CF3CH2OH adsorbed on α-cristobalite SiO2(101) with 4.9 single silanols per nm², coverage 0.61 per nm², intact by ωB97M-V//r2SCAN+rVV10 (remark: the same calculation in r2SCAN+rVV10 missed its lab check) => adsorption energy, negative when adsorption is favourable -0.69 eV